DFT results

Compound & Case & Theory & Remark & Reaction enthalpy ΔH at T = 298 K [eV] \\
\hline
MoF$_5$ + 5/6 B$_2$H$_6$ → Mo + 5/3 BF$_3$ + 5/2 H$_2$ (solid Mo, all other species gaseous) & - & ωB97M-V with measured sublimation enthalpies & this method missed its lab check & -6.27 \\
the reaction Rh(hfac)(CO)2(g) + 3 HCOOH(g) → Rh(s) + 10 CO(g) + 1/2 H2(g) + 6 HF(g) & hfac: hexafluoroacetylacetonate & ωB97M-V with measured sublimation enthalpies & this method missed its lab check & 3.02 \\